Simulation summary

r2SCAN meta-GGA gives Mg3In (P63/mmc) a volume of 22.2 A^3/atom.
DFT (PBE) predicts that tetragonal LuB₂C₂ (P4/mbm, tetragonal) has a net magnetic moment μ of 0.00 Bohr magnetons per atom.
r2SCAN meta-GGA gives orthorhombic YSbO₃ (Pnma, orthorhombic) a volumetric mass density of 5.82 g/cm³, an energy above the convex hull of competing phases of 151 meV atom⁻¹ and a crystal binding energy relative to isolated atoms of 5.60 eV/atom.
DD-r²SCANH with spin-orbit coupling predicts that orthorhombic HgBr₂ (Pnma, orthorhombic) has an energy by which the lowest direct gap exceeds the band gap with the DD-r2SCANH functional of 0.00 eV.
HSE06 hybrid DFT gives hexagonal K₃P (P6₃/mmc, hexagonal) a calculated band-gap energy of 0.83 eV.
r2SCAN meta-GGA predicts that eitelite Na₂Mg(CO₃)₂ has a volumetric mass density of 2.77 g/cm³, an energy above the convex hull of competing phases of -9 meV atom⁻¹ and a crystal binding energy relative to isolated atoms of 5.32 eV/atom. When Na2Mg(CO3)2 (R-3) is measured, the density is 2.737 g/cm³ (eitelite).
r2SCAN meta-GGA gives orthorhombic Ca₃La₃Sb₄ (Amm2, orthorhombic) a largest atomic magnetic moment of 0.08 Bohr magnetons, a magnetization of 0.04 T, a magnitude of the spin polarisation P at the Fermi energy of 62 % and a FM stabilisation energy against the most favourable competing order of 40.8 meV per magnetic atom.
r2SCAN meta-GGA gives monoclinic Cu₃MnO₅ (P2/m, monoclinic) a volumetric mass density of 5.91 g/cm³, an energy above the convex hull of competing phases of 19 meV atom⁻¹, a crystal binding energy relative to isolated atoms of 4.39 eV/atom and a density of states at the Fermi level of 0.05 per eV per atom.
DFT (PBE) gives rhombohedral NaGd₂O₂F₃ (R3m, rhombohedral) a calculated minimum direct energy gap of 3.46 eV.
r2SCAN meta-GGA gives hexagonal-phase NaYF₄ (P6̄, hexagonal) a volumetric mass density of 4.33 g/cm³, an energy above the convex hull of competing phases of 11 meV atom⁻¹ and a crystal binding energy relative to isolated atoms of 5.45 eV/atom. As measured, NaYF4 (β, fluorite structure, Fm-3m) has a density of 3.87 g/cm³ (298 K).
r²SCAN+rVV10 gives tetragonal Mn₂TlAsTe (I4mm, tetragonal) a net magnetic moment μ of 0.00 Bohr magnetons per atom.
r2SCAN meta-GGA gives IrSi3As3 (Cm) a volume of 18.6 A^3/atom.
r²SCAN+U predicts that Mn2TeO6 (R3) has a volume of 12.1 A^3/atom.
r²SCAN+U gives orthorhombic Sr₂MnMoO₅ (Ima2, orthorhombic) a heat of formation of -2.56 eV/atom.
r²SCAN+U predicts that monoclinic Co₂FeSb₃O₁₂ (P2₁/c, monoclinic) has a volume of 10.9 A^3/atom.
DFT (PBE) predicts that cubic Ti₄Ni₉Ga₃ (Pm3̄m, cubic) has a shear modulus of 42 GPa and a modulus of elasticity in tension of 116 GPa.